Calculated properties

At the r2SCAN level, Ge$_2$Si$_3$ in C2/m, no. 12 (under biaxial strain of +1% in the (001) plane) shows a unit-cell parameter a of 13.08 Å, a lattice parameter b of 3.950 Å, a unit-cell parameter c of 9.561 Å, a density ρ of 3.566 g/cm3, an average nearest-neighbor distance ⟨d$_{NN}$⟩ of 2.381 Å and a smallest first-neighbour distance of silicon of 2.359 Å.